Simulation summary

compound & space group & method & remark & total magnetic moment per atom [μB/atom] \\
\hline
Cu$_{2}$Te$_{3}$ & C2/m & optB86b-vdW & - & 0.00 \\
half-Heusler LiAlGe & - & r2SCAN & - & 0.00 \\
LaCu & Pnma & r2SCAN & - & 0.00 \\
Nb3Zn3N & Fd-3m & r2SCAN & - & 0.00 \\
ε-Cu$_{3}$Sb & - & r2SCAN & - & 0.00 \\
Ba$_{3}$Sb$_{2}$O$_{6}$ & P$\bar{1}$ & r2SCAN & - & 0.00 \\
YZnSn$_{2}$ & P4/nmm & r2SCAN & - & 0.00 \\
CaPtAl$_{6}$ & P4/mmm & r2SCAN & - & 0.00 \\
ScMn$_{6}$AlGe$_{5}$ & P$\bar{6}$m2 & r2SCAN & - & 1.01 \\
La2Ni2O5 & C2/c & r2SCAN+U & - & 0.00 \\
Ca$_{2}$BiO$_{2}$(AsO$_{4}$) & Cmc2$_{1}$ & r2SCAN & - & 0.00 \\
Li$_{7}$W$_{5}$O$_{16}$ & P1 & r2SCAN+U & - & 0.00 \\
Fe$_{5}$B$_{6}$ & Cmmm & r2SCAN & - & 0.83 \\
ZnRuO$_{4}$ & P2/c & r2SCAN & - & 0.00 \\
Fe$_{2}$Zn$_{3}$ & I4/mmm & r2SCAN & - & 1.03 \\
TiTaMo & I4mm & r2SCAN & - & 0.00 \\
beta-CuNb$_{2}$O$_{6}$ & - & r2SCAN+U & - & 0.00 \\
NaCl-type ZrAs & - & r2SCAN & - & 0.00 \\
HfTi2C & Cmmm & r2SCAN & - & 0.00 \\
La$_{3}$MnRuS$_{7}$ & P2$_{1}$ & r2SCAN & - & 0.00 \\
Cr9FeB6 & I4/m & r2SCAN & - & 0.00 \\
ZnSnF6 & R-3 & r2SCAN & - & 0.00 \\
Y$_{3}$MoO$_{6}$ & R$\bar{3}$ & r2SCAN+U & - & 0.00 \\
GeSb3Se6 & R3 & optB86b-vdW & - & 0.00 \\
Ag$_{4}$Sb$_{2}$O$_{5}$ & Pnna & r2SCAN & - & 0.00 \\
Cs$_{2}$PdH$_{6}$ & Fm$\bar{3}$m & r2SCANh & - & 0.00 \\
NaMgBO$_{3}$ & C2/c & r2SCAN & - & 0.00 \\
Al2SiTe & P-3m1 & r2SCAN & - & 0.00 \\
γ-Fe$_{2}$SiO$_{4}$ & - & HSE06 & - & 0.00 \\
ScCu$_{3}$Ga$_{2}$ & P6/mmm & r2SCAN & the magnetic order is undecided & 0.01 \\
pyrite-type MgTe$_{2}$ & - & r2SCAN & - & 0.00 \\
LaPdP & P63/mmc & r2SCAN & - & 0.00 \\